Calculated properties

Within DFT-HSE06, H interstitial near the nitrided SiO2/4H-SiC interface on the polar (0001) and (000-1) faces (4.7 Å into the 4H-SiC from interface 2, the C face, (000-1), of 4H-SiC against nitrided SiO2, bonded to 1 C at charge +1, bonded to 4 Si at charge -1) (remark: one site in one model; its depth differs with its charge) is found to have a net spin polarization N↑ − N↓ in charge state -1 of 0.00 Bohr magnetons, a nearest-neighbour distance of the H atom (H–Si), q = -1 of 1.792 Å and an IAO charge of the H atom, charge state -1 of -0.31 e.